## V2MgO2F6 (space group C2, No. 5), O(i)^×, 33-site supercell, all Δμ = 0 relative to the elemental phases
HSE06 results
remark: doubtful: it includes the strain energy of another functional's geometry
defect formation energy: 1.70 eV

## NiCu2Al (space group I4/mmm)
EAM (force field) results
remark: doubtful: it relaxed to a cell whose proportions differ from the given one's by over 8%
atomic volume: 12.9 A^3/atom

## PtRb4AsP (space group C2/m, No. 12)
mTASK results
DOS within ~0.4 eV of EF: 0.775 states/eV per atom

## (110) Co2NbMg surface (space group Fm-3m, No. 225), 8.4-Å-thick slab
HSE06 results
work function Φ: 4.32 eV

## AgSCO3F3 (space group R-3), sheet, 1 layer
r²SCAN+D3(BJ) results
ΔEf: -1.34 eV/atom

## Ge7S2SeTe4 (space group Cm), neutral S vacancy (site 1 of 2), 42-atom cell, from the pure elements
PET-MAD-S 1.6 (machine-learned potential) results
defect formation energy: 2.16 eV

## Pt2HfS3Se3 (space group Cm, No. 8), 2D sheet, 3L
HSE06+D3 results
⟨dNN⟩: 2.443 angstrom
thickness d from the bottommost to the topmost atom: 15.31 angstrom
average interlayer spacing: 5.929 angstrom

## (110) Ga2GeS surface (space group I-42d, No. 122), 7.9-Å-thick slab
HSE06 results
electron affinity: 3.66 eV

## lime (calcium oxide), Re(Ca), sublattice concentration 1/16
GGA-PBEsol results
net magnetic moment of the simulation cell (spin only): 1 μB

## L12 Pd3Sn (space group Pm-3m), Mo substituting for Sn, 1 in 8
r²SCAN-L results
substitution energy: 2.28 eV

## (111) UGe3 surface (space group Pm-3m, No. 221), 9.6-Å-thick slab
r²SCAN+SOC results
DOS within ~0.2 eV of EF: 1.504 states/eV per atom

## (100) Ti3Nb2C5 surface (space group C2/m, No. 12), 13.3-Å-thick slab
HISS results
calculated Eg: 0.00 eV

## SnMo3S6Se2 (space group P3m1, No. 156), As(S) (site 2 of 6), sublattice concentration 1/18
HSE06 results
DOS within ~0.4 eV of EF: 0.095 states/eV per atom

## TiZrHfN3 (space group P2/m, No. 10), V(Ti)^× (site 1 of 2), 24-site supercell, all Δμ = 0 relative to the elemental phases
GGA-PBEsol results
defect formation energy: 3.74 eV

## Fr2HgF2Cl2 (space group I4/mmm), (100) surface, 9.9 Å film
HSE06 results
IP: 6.43 eV

## ordered Hf1.5Zr0.5CS (space group P3m1, No. 156)
r²SCAN results
DOS within ~0.4 eV of EF: 0.198 states/eV per atom

## (11-20) ordered Mg0.25Cd0.5Zn0.25S surface (space group R3m, No. 160), 4.0-Å-thick slab
HSE06 results
calculated Eg: 3.28 eV

## rocksalt indium arsenide, Au(In), sublattice concentration 1/27
r²SCAN results
remark: doubtful
substitution energy: 0.91 eV

## Mn2TaS6 (space group C2/m, No. 12), H(i)^×, 27-site supercell, all Δμ = 0 relative to the elemental phases
PET-OMat-S (machine-learned potential) results
remark: doubtful: it includes the strain energy of another functional's geometry
defect formation energy: 0.19 eV

## (10-10) Au3Mg4As surface (space group R-3m, No. 166), 5.3-Å-thick slab
MS-B86bl results
remark: doubtful: it includes the strain energy of another functional's geometry
E_surf: 0.73 J m-2

## PtCu4Ca2Ge3 (space group P-4m2, No. 115)
optB88-vdW results
DOS within ~0.4 eV of EF: 0.392 states/eV per atom

## (10-11) ilmenite-type calcium stannate surface, 9.1-Å-thick slab
HISS+SOC results
calculated minimum direct energy gap: 4.671 eV

## (110) NiSc2Mg surface (space group P4/mmm, No. 123), 6.8-Å-thick slab
GGA-PBEsol results
DOS within ~0.2 eV of EF: 0.949 states/eV per atom

## ordered Cu5Hg2Al0.5Ga0.5 (space group Cmmm, No. 65)
WC results
remark: doubtful: it includes the strain energy of another functional's geometry
enthalpy of mixing ΔH_mix from the I4/mmm end members Cu5Hg2Al and Cu5Hg2Ga: 0.430 meV per atom